rock-salt LaS [Fm-3m], -1.6% biaxial strain in the (001) plane / DFT (PBE) / calculated band gap 0.0 eV [experiment: unstrained LaS (Fm-3m): band gap = 0 eV (a metal, no gap)]